low-density a-InGaZnO$_4$ model with ρ = 4.75 g·cm⁻³, 24 Ga atoms, defect-free, melt-quenched sample 6 by r2SCAN with semicore states (remark: such values missed their lab check; a learned potential made the glass) -> mean absolute C_Q(⁷¹Ga) (all sites) 19.3 MHz, ⁷¹Ga QCC C_Q (mean magnitude over the 22 atoms with oxygen coordination number 4) 19.7 MHz